* YₓBi₁₋ₓVO₄ (x = 0.75) (I4₁/amd, No. 141), disordered solid solution: DFT (r2SCAN) enthalpy of mixing 2.2 meV atom⁻¹, symmetric Margules parameter W 0.069 eV per shared site, ρ 4.77 g/cc, departure of the cell volume from Vegard's law (positive if larger) 0.0 %